First-principles data

1. Si2CO6 [C2], neutral H interstitial defect, 36-atom supercell: GGA-PBE net magnetic moment of the simulation cell (spin only) 1 μB, maximum atom-resolved spin moment 0.407 μB
2. α-quartz silicon dioxide [P3_121], Ga substituting for Si, substituted fraction x = 1/9: PBEsol+D3(BJ) (remark: doubtful) net magnetic moment of the simulation cell (spin only) 0.090 μB, maximum atom-resolved spin moment 0.086 μB
3. ferric oxychloride (FeOCl) [P2/c], Se substituting for Cl, substituted fraction x = 1/12: HSE net magnetic moment of the simulation cell (spin only) 1 μB, maximum atom-resolved spin moment 3.922 μB
4. 4H-tin(IV) sulfide, P substituting for S (site 2 of 2), substituted fraction x = 1/16: RPBE+D3 (remark: doubtful) net magnetic moment of the simulation cell (spin only) 0.924 μB